Simulation summary

| Crystal | Space group | System | Functional | Remark | Result |
|---|---|---|---|---|---|
| trigonal titanium(IV) sulfide | P3̄m1 | ε_[112̄0] = +2.25%, uniaxial | LDA | doubtful | density of states within about 0.2 eV of the Fermi energy 0.194 states/eV per atom |
| rhombohedral NbSiC₂ | R3m | - | LDA (VWN) | - | density of states within about 0.2 eV of the Fermi energy 0.457 states/eV per atom; average Fermi velocity 3.434 10⁵ m/s |